r2SCAN meta-GGA predicts that Pt₂AlCrO₈ in Immm has a vibrational free energy at 50 K of 81 meV per atom, a vibrational free energy at 100 K of 80 meV per atom, a vibrational free energy at 200 K of 75 meV per atom, a vibrational free energy at 298 K of 63 meV per atom, a vibrational free energy at 600 K of -5 meV per atom and a vibrational free energy at 1000 K of -150 meV per atom.

r2SCAN+rVV10 gives CuVO(SeO₃)₂ in P2₁/c a vibrational free energy at 50 K of 70 meV per atom, a vibrational free energy at 100 K of 68 meV per atom, a vibrational free energy at 200 K of 58 meV per atom, a vibrational free energy at 298 K of 41 meV per atom, a vibrational free energy at 600 K of -46 meV per atom and a vibrational free energy at 1000 K of -216 meV per atom.

r2SCAN+rVV10 predicts that lead(II) sulfide (PbS) in P6₃mc has a vibrational free energy at 50 K of 19 meV per atom, a vibrational free energy at 100 K of 11 meV per atom, a vibrational free energy at 200 K of -19 meV per atom, a vibrational free energy at 298 K of -60 meV per atom, a vibrational free energy at 600 K of -232 meV per atom and a vibrational free energy at 1000 K of -519 meV per atom.

r2SCAN+rVV10 gives CuV₂F₁₂ in P1̄ a vibrational free energy at 50 K of 60 meV per atom, a vibrational free energy at 100 K of 58 meV per atom, a vibrational free energy at 200 K of 46 meV per atom, a vibrational free energy at 298 K of 26 meV per atom, a vibrational free energy at 600 K of -73 meV per atom and a vibrational free energy at 1000 K of -260 meV per atom.

r2SCAN+rVV10 gives Cs3Nb2Cl9 in P63/mmc a vibrational free energy at 50 K of 27 meV per atom, a vibrational free energy at 100 K of 21 meV per atom, a vibrational free energy at 200 K of -3 meV per atom, a vibrational free energy at 298 K of -39 meV per atom, a vibrational free energy at 600 K of -190 meV per atom and a vibrational free energy at 1000 K of -450 meV per atom.

r2SCAN meta-GGA predicts that GeIrS in P21/c has a vibrational free energy at 50 K of 42 meV per atom, a vibrational free energy at 100 K of 40 meV per atom, a vibrational free energy at 200 K of 27 meV per atom, a vibrational free energy at 298 K of 5 meV per atom, a vibrational free energy at 600 K of -106 meV per atom and a vibrational free energy at 1000 K of -311 meV per atom.

r2SCAN meta-GGA predicts that RbGaPH in P3m1 has a vibrational free energy at 50 K of 71 meV per atom, a vibrational free energy at 100 K of 67 meV per atom, a vibrational free energy at 200 K of 50 meV per atom, a vibrational free energy at 298 K of 24 meV per atom, a vibrational free energy at 600 K of -90 meV per atom and a vibrational free energy at 1000 K of -295 meV per atom.

r2SCAN meta-GGA gives potassium perruthenate (KRuO₄) in I4₁/a a vibrational free energy at 50 K of 60 meV per atom, a vibrational free energy at 100 K of 56 meV per atom, a vibrational free energy at 200 K of 39 meV per atom, a vibrational free energy at 298 K of 14 meV per atom, a vibrational free energy at 600 K of -99 meV per atom and a vibrational free energy at 1000 K of -305 meV per atom.